First-principles data

r²SCAN+rVV10 run on ferroelectric Pca2_1 Hf₀.₅Zr₀.₅O₂(001) film sandwiched between Ir(111) electrodes under short-circuit conditions, 8 cation planes thick, ordered alloy, fcc Ir strained to fit the film, abrupt single-domain model, polarization counted from cubic fluorite, at the interface that the polarization points away from (remark: not checked against measurements; the electrode is strained by up to 6.7%) finished: Hf(film)–Ir(electrode) contacts per unit interface area = 12.6 per nm², d_min(Hf_film–Ir_electrode) = 3.08 Å, mean contact distance between the film's hafnium and the electrode's iridium atoms = 3.50 Å